First-principles data

Within PBEsol on r²SCAN+rVV10 geometries, an m-ZrO2 (-111) slab in vacuum (P21/c, 6 cation layers) (2×1 in-plane supercell, bare slab, 2 La replacing Zr plus 1 O vacancy in a 89 Å² cell, dopants in the topmost cation layer) (remark: not checked against measurements) is found to have an energy of solution of lanthanum from hexagonal La2O3, forming monoclinic ZrO2 of -0.706 eV per La and a change in the vacuum level difference across the slab relative to the undoped slab (surface closer to the dopants minus surface farther away) of -0.73 eV.
Within r²SCAN on r²SCAN+rVV10 geometries, an unsupported 6-cation-layer (010) slab cleaved from ferroelectric o-Hf0.5Zr0.5O2 (Pca21) (polar axis c, Hf and Zr in alternate planes, 2×1 cell, bare, doped with 1 La for Hf and 1 interstitial H per 53 Å² cell, dopants in the middle layers) (remark: not checked against measurements; the doped film is only metastable; includes a lasting rearrangement of the host) is found to have a dopant solution energy (H2O and hexagonal La2O3 consumed, monoclinic HfO2 formed) of -0.400 eV per La and a magnitude of the dopant-induced change in the vacuum potential step across the slab of 0.43 eV.